Calculated properties

compound, symmetry, case, experiment, method, remark, result
C₂₈H₂₄N₂O₄S₄, "P1̄, no. 2", at a pressure of 1 GPa, -, LDA, -, calculated band gap 0.96 eV
Cr₄TiC₅, "R3̄m, no. 166", -, -, PET-OMat-S (machine-learned potential), -, lowest optical phonon at the zone centre (negative if imaginary) 91.20 cm⁻¹
NiPt₃Se₄, "Fmmm, no. 69", -, -, HSE06, doubtful, calculated band gap 0.73 eV
SrCaFeH₆, "F4̄3m, no. 216", -, -, PBEsol+DMFT, -, largest lasting moment of a d shell in the paramagnet 0.040 μB; largest instantaneous moment of a d shell 1.272 μB
Nb₃MnFe₂, "P4/mmm, no. 123", -, -, PBEsol+SOC, -, "density of states within about 0.2 eV of the Fermi level 0.729 states/eV per atom; largest spin moment on one atom 1.249 μB; largest orbital moment on one atom, in size 0.032 μB"
Co₂NiPt₂, "R3m, no. 160", -, -, r2SCAN, -, density of states within about 0.2 eV of the Fermi level 0.751 states/eV per atom; spin polarisation near the Fermi level -61.55 %; largest spin moment on one atom 2.229 μB
Ti₂CoPtSi₂, "R3m, no. 160", -, -, HISS, -, calculated band gap 0.00 eV
wurtzite cadmium sulphide, "P6₃mc, no. 186", under uniaxial strain of +0.5% in the [11̄00] direction, "unstrained CdS (wurtzite, P63mc): band gap 2.42 eV (at Γ)", PBEsol, -, calculated smallest direct gap 1.075 eV
CaLi₄Sb₂, "R3̄m, no. 166", -, -, HSE06, -, electron effective mass 0.34 m_e
tetragonal copper nitroprusside (FeCuC₅N₆O), -, -, -, HSE06, -, calculated band gap 3.91 eV
MnRhNiZn, "Pmmm, no. 47", -, -, PBEsol+DMFT, -, largest lasting moment of a d shell in the paramagnet 3.664 μB; largest instantaneous moment of a d shell 3.799 μB
Pd₄CuIn₅, "P3m1, no. 156", +2% biaxial strain parallel to (0001), -, PBEsol, -, "density of states within about 0.2 eV of the Fermi level 0.431 states/eV per atom; energy relative to the unstrained cell 3.030 meV/atom; mean in-plane stress, positive in tension 1.153 GPa"
ScPb₂TaO₆, "P2₁/c, no. 14", -, "ScPb2TaO6 (perovskite): refractive index 2.489 (single crystal, at 590 nm, prism critical angle)", PBEsol, -, lowest optical phonon at the zone centre (negative if imaginary) -25.42 cm⁻¹; mean electronic relative permittivity 6.742; long-wavelength refractive index (mean over directions) 2.596
Fe3Co4, I4/mmm, -, -, r2SCAN, doubtful: it includes the strain energy of another functional's geometry, formation energy -0.19 eV/atom
Ga₂Ti₂O₇, "C2/m, no. 12", -, -, HSE06, -, formation energy -2.58 eV/atom
V3Cr3Sb2, R32, -, -, PBEsol+DMFT, -, calculated band gap 0.00 eV